Simulation summary

## Dy6MgSc2HfS14 (P2/m)
r2SCAN+rVV10 results
ratio of the highest to the intermediate plasma energy ħω_p: 5.7